First-principles data

r²SCAN on HSE06 geometries gives a substitutional Te atom in diamond cubic Si (charge +1, spin 1/2, about Td symmetry, nucleus: Si with 4 Si at 2.35 to 2.36 Å, 3.64 Å from the atom with the most spin, mean of 12 alike) (remark: probably depends on the cell's size; sensitive to the k-mesh) a spin-up minus spin-down electron count in the atom's Voronoi cell of 0.007 electrons.